DFT results

HSE06 on r²SCAN+rVV10 geometries gives indium-doped zinc blende Al0.83Sc0.17N, 12.5 at.% on the cation sublattice (stress-free, Al34Sc8In6N48 SQS supercell, one configuration) (remark: this method missed its lab check) a computed energy gap (counting any defect levels) of 4.10 eV.
HSE06 on r²SCAN+rVV10 geometries predicts that zinc blende Ga0.75Sc0.25N with Lu on 16.7% of the cation sites (stress-free, one quasi-random Ga28Sc12Lu8N48 cell) (remark: this method missed its lab check) has a computed energy gap (counting any defect levels) of 3.47 eV.
HSE06 hybrid DFT predicts that tetragonal (P42/nmc) ZrO2 with La on 12.5% of the cation sites and compensating vacancies on 3.12% of the O sites, with the dopants clustered on neighbouring sites (no external stress, supercell composition Zr28La4O62) (remark: not checked against measurements; the tetragonal cell is distorted, and is tetragonal only on average) has a computed energy gap (counting any defect levels) of 5.38 eV.
HSE06 hybrid DFT predicts that cerium-doped HfO2 in the monoclinic P21/c structure (12.5% of cation sites, layer-by-layer filling of adjoining cation planes perpendicular to the ferroelectric phase's a axis) (no external stress, supercell composition Hf28Ce4O64) (remark: not checked against measurements) has a computed energy gap (counting any defect levels) of 4.01 eV.
HSE06 on r²SCAN+rVV10 geometries gives zinc blende AlN (stress-free) (remark: this method missed its lab check) a computed energy gap of 4.54 eV.
DFT-LDA gives polar Pca2₁ ZrO2 containing Sr on 3.12% of cation sites together with compensating O-site vacancies on 1.56% of O sites (ε_xx = ε_yy = +1% referred to the polar phase's (001) plane, this phase's own lowest-energy orientation, one SQS realization, Zr31SrO63) (remark: not checked against measurements) a computed energy gap (counting any defect levels) of 3.50 eV.
r²SCAN+rVV10 predicts that wurtzite GaN alloyed with Sc at 16.7% of the cation sites ((0001) film, +1% epitaxial strain, one Ga40Sc8N48 SQS supercell) (remark: the same calculation in HSE06 missed its lab check) has a computed energy gap (counting any defect levels) of 2.56 eV.
HSE06 on r²SCAN+rVV10 geometries gives tetragonal (P42/nmc) ZrO2 with Al on 12.5% of the cation sites and F on 6.25% of the anion sites (stress-free, one quasi-random Zr28Al4O60F4 cell) (remark: not checked against measurements) a computed energy gap (counting any defect levels) of 5.68 eV.